According to PBE, CdB2HfO6 (R-3) ((0001) biaxial strain, ε_∥ = +2.4%, ε_⊥ = 0) has a calculated band gap of 3.59 eV.
At the PBEsol level, Pt2PdSi (P2_1/m) shows a calculated band gap of 0.00 eV.
According to HSE06@PBE, NaI (Fm-3m) has a calculated band gap of 4.69 eV. When it is measured, the band gap is 5.9 eV (rock salt, mostly low-temperature values).
According to LDA, SnWO5 (Pm) (under biaxial strain of +2.25% in the (010) plane) has a calculated band gap of 0.95 eV.
At the HSE06@PBE level, YLuAl2O6 (P-3m1) (+1.6% biaxial strain in the (0001) plane) shows a calculated band gap of 5.21 eV.
According to PBE, TaNbS5 (Amm2) has a calculated band gap of 0.00 eV.
At the vdW-DF level, HfVO4 (R-3m) shows a calculated band gap of 0.00 eV.
According to PBE, Al5PAs4 (R3m) (under biaxial strain of +2% in the (0001) plane) has a calculated band gap of 1.40 eV.
At the HSE06 level, CaPbPBr (Pmm2) shows a calculated band gap of 0.55 eV.
At the PW91 level, Fe2PtPd3Ni2 (Pmm2) (+1.6% biaxial strain in the (001) plane) shows a calculated band gap of 0.00 eV.
At the LAK level, CoFe3 (P4/mmm) (under biaxial strain of +1.5% in the (001) plane) shows a calculated band gap of 0.00 eV.
At the HSE06 level, Mg3SiSe (P3m1) shows a calculated band gap of 0.33 eV.